DFT results

Compound & Symmetry & System & Functional & Result \\
\hline
LiO & P42/mnm & -2% biaxial strain in the (001) plane & GGA-PBEsol & total energy per atom referenced to zero strain 1.902 meV atom⁻¹; half-trace of the in-plane stress tensor (compression negative) -1.114 GPa \\
GeTe2 & Fdd2, orthorhombic & biaxial ε∥ = -1.5%, (001) plane & PET-OMat-S+D3(BJ) (machine-learned potential) & total energy per atom referenced to zero strain 1.685 meV atom⁻¹; half-trace of the in-plane stress tensor (compression negative) -0.508 GPa \\
ordered Mg0.75Zn0.25O & C2/m, monoclinic & biaxial ε∥ = -0.75%, (100) plane & PET-OMAD-S (machine-learned potential) & total energy per atom referenced to zero strain 1.345 meV atom⁻¹; half-trace of the in-plane stress tensor (compression negative) -3.044 GPa \\
In3AlAs2Sb2 & Pmm2, orthorhombic & +1% [010] uniaxial strain & GAM & total energy per atom referenced to zero strain 0.622 meV atom⁻¹; uniaxial tensile stress (negative in compression) 0.625 GPa \\
zinc-blende BeSe & - & biaxial ε∥ = -0.8%, (110) plane & r²SCAN & total energy per atom referenced to zero strain 1.343 meV atom⁻¹; half-trace of the in-plane stress tensor (compression negative) -1.504 GPa \\
hexagonal Fe3Sn & - & shear strain of +5.4% between the [11-20] and [0001] directions & SevenNet-0 (machine-learned potential) & total energy per atom referenced to zero strain 4.125 meV atom⁻¹; shear stress σs 1.722 GPa \\
ordered Ge0.25Si0.75 & R3m, rhombohedral & ε_biax = +1.6% in the (0001) plane, all other strains zero & PET-OMAD-S (machine-learned potential) & total energy per atom referenced to zero strain 6.591 meV atom⁻¹; half-trace of the in-plane stress tensor (compression negative) 3.087 GPa \\
TeAsCl & P63mc & +2.4% uniaxial strain along [1-100] & PET-MAD-S 1.6+D3(BJ) (machine-learned potential) & total energy per atom referenced to zero strain 2.516 meV atom⁻¹; uniaxial tensile stress (negative in compression) 1.274 GPa \\
trirutile-type MgBi2O6 & - & +2% [001] uniaxial strain & optB88-vdW & total energy per atom referenced to zero strain 3.175 meV atom⁻¹; uniaxial tensile stress (negative in compression) 3.704 GPa \\
RuN2 & Pnnm & +1.5% uniaxial strain along [001] & SCAN & total energy per atom referenced to zero strain 2.116 meV atom⁻¹; uniaxial tensile stress (negative in compression) 5.482 GPa \\
BaHBrCl & Pm & +0.5% biaxial strain in the (001) plane & WC & total energy per atom referenced to zero strain 0.390 meV atom⁻¹; half-trace of the in-plane stress tensor (compression negative) 0.103 GPa \\
Mg2C3 & Pnnm & -3.6% biaxial strain in the (001) plane, other dimensions held & r²SCAN & total energy per atom referenced to zero strain 27.37 meV atom⁻¹; half-trace of the in-plane stress tensor (compression negative) -10.37 GPa \\